DFT results

| Compound | Case | Theory | Remark | Result |
|---|---|---|---|---|
| amorphous In-Ga-Zn oxide (In:Ga:Zn = 1:2:1) | O atom (bonded to 1 In, 1 Ga and 1 Zn; 3.75 Å from the defect) at interstitial H (charge -1; as H on metal; nearest metals Zn at 1.6 Å, Ga at 1.9 Å, Ga at 3.0 Å, Ga at 3.1 Å and Ga at 3.2 Å) | r2SCAN | such values missed their lab check; a learned potential made the glass; usually not the lowest form at this charge | nuclear quadrupole coupling constant C_Q of ¹⁷O 6.11 MHz; quadrupolar asymmetry 0.38 |
| amorphous multicomponent oxide with In, Ga and Zn cations in a mole ratio of 1:3:6 | O atom (bonded to 4 Zn; 3.71 Å from the defect) at an O vacancy (charge +2; the missing O was bonded to 2 Ga and 1 Zn; nearest metals Ga at 1.6 Å, Ga at 2.0 Å, Zn at 2.4 Å, Ga at 3.3 Å and Zn at 3.3 Å) | r2SCAN | such values missed their lab check; a learned potential made the glass; includes a lasting rearrangement of the glass | nuclear quadrupole coupling constant C_Q of ¹⁷O 2.01 MHz; quadrupolar asymmetry 0.15 |
| amorphous multicomponent oxide with In, Ga and Zn cations in a mole ratio of 3:2:1 | O atom (bonded to 3 In and 1 Ga at 1.97 to 2.15 Å), melt-quench model no. 3, without defects | LAK on r2SCAN geometries | such values missed their lab check; a learned potential made the glass; the sign means little, as η is near 1 | nuclear quadrupole coupling constant C_Q of ¹⁷O -0.83 MHz |
| In-Ga-O in the amorphous phase (In:Ga at. ratio 1:1) | O atom (neighbours Ga at 1.96 Å (which has 5 O), In at 2.03 Å (4 O), In at 2.16 Å (5 O); 2.79 Å from the defect) at an O vacancy holding one H (charge +1; as H on metal; the missing O was bonded to 1 In and 2 Ga; nearest metals Ga at 1.9 Å, Ga at 1.9 Å, In at 2.4 Å, In at 3.4 Å and Ga at 3.5 Å) | r2SCAN | such values missed their lab check; a learned potential made the glass | nuclear quadrupole coupling constant C_Q of ¹⁷O 6.11 MHz; quadrupolar asymmetry 0.42 |
| amorphous In-Ga-Zn oxide (In:Ga:Zn = 5:1:3) | O atom (bonded to 2 In and 2 Zn at 2.02 to 2.27 Å), defect-free, quenched sample 6 | r2SCAN with semicore states | such values missed their lab check; a learned potential made the glass | nuclear quadrupole coupling constant C_Q of ¹⁷O 3.20 MHz |
| In-Ga-O in the amorphous phase (In:Ga at. ratio 1:2) | O atom (neighbours Ga at 1.84 Å (which has 4 O), Ga at 1.90 Å (4 O), In at 2.11 Å (5 O); 2.45 Å from the defect) at an O vacancy (charge +2; the missing O was bonded to 2 In and 2 Ga; nearest metals Ga at 2.3 Å, In at 2.4 Å, Ga at 2.4 Å, In at 2.4 Å and Ga at 3.3 Å) | LAK on r2SCAN geometries | such values missed their lab check; a learned potential made the glass | nuclear quadrupole coupling constant C_Q of ¹⁷O 5.04 MHz; quadrupolar asymmetry 0.79 |
| Ga-Zn-O in the amorphous phase (Ga:Zn at. ratio 1:1) | O atom (bonded to 2 Ga and 1 Zn; 3.21 Å from the defect) at an O vacancy with one H 2.5 Å away (charge -1; as H on metal; the missing O was bonded to 1 Ga and 2 Zn; the metals nearest to the vacant site are Ga at 1.6 Å, Zn at 1.7 Å, Zn at 2.2 Å, Ga at 2.9 Å and Ga at 3.3 Å) | r2SCAN | such values missed their lab check; a learned potential made the glass; metals trap two of the electrons | nuclear quadrupole coupling constant C_Q of ¹⁷O -3.38 MHz; quadrupolar asymmetry 0.82 |
| Ga-Zn-O in the amorphous phase (Ga:Zn at. ratio 5:1) | O atom (bonded to 3 Ga at 1.86 to 1.90 Å) (the 2nd highest in coupling of 3 such), melt-quench model no. 7, without defects | r2SCAN with semicore states | such values missed their lab check; a learned potential made the glass | nuclear quadrupole coupling constant C_Q of ¹⁷O 5.65 MHz |